4H polytype of SiC containing 10^17.8 Al dopant atoms/cm³ after growth at 2100 °C with anion share 1 by VASP (PBEsol) (remark: in holes, at the solubility limit) => base-10 logarithm of the doping limit per cm³ 20.62